Computed values

Au₂GeO₃ (Imm2, No. 44)
functional: hybrid DFT (HSE06)
remark: doubtful
computed band gap: 0.86 eV

USbBi (P4/nmm, No. 129), +3.6% biaxial strain in the (001) plane, other dimensions held
functional: hybrid DFT (HSE06)
computed band gap: 0.00 eV